Simulation summary

## CaAlNO (space group Pca21)
HSE06 results
calculated E$_g$ (direct): 3.542 eV

## Cd7BeS6Se2 (space group P3m1)
DD-RSH-CAM results
calculated E$_g$ (direct): 2.028 eV

## cubic CsPbCl3 (space group Pm-3m), -1% biaxial strain in the (001) plane
r²SCAN results
calculated E$_g$ (direct): 2.312 eV

## YbZnSbF (space group No. 129), at the lattice parameters of EuZnSbF
HSE06 results
remark: 4f levels left out
calculated E$_g$ (direct): 0.866 eV
median optical transition energy: 4.151 eV

## LaLuAl2O6 (space group P4/mmm)
HSE06 results
calculated E$_g$ (direct): 5.219 eV

## BaTiTe$_3$ (space group No. 156)
GW (G₀W₀@PBE) results
calculated E$_g$ (direct): 0.869 eV

## SnGe4Se3Te2 (space group I4mm), +2% biaxial strain in the (110) plane
HSEsol results
calculated E$_g$ (direct): 0.721 eV

## In4BAs3Sb2 (space group Cm), -1% biaxial strain in the (001) plane
HSE06 results
calculated E$_g$ (direct): 0.247 eV

## thortveitite-type indium disilicate, (010) plane strained biaxially by -1.5%
HSE06 results
calculated E$_g$ (direct): 4.833 eV
ΔE vs. the undeformed cell: 4.818 meV per atom
half-trace of the in-plane stress tensor (compression negative): -4.028 GPa

## NaCdI$_3$ (space group No. 148), (0001) plane strained biaxially by -1%
RS-DDH results
calculated E$_g$ (direct): 3.894 eV

## sodium octafluorotantalate (space group No. 15), (100) plane strained biaxially by -1%
LDA results
calculated E$_g$ (direct): 4.886 eV

## C$_6$H$_{11}$NSe$_5$ (space group No. 1), 4 GPa
TPSSh results
calculated E$_g$ (direct): 1.983 eV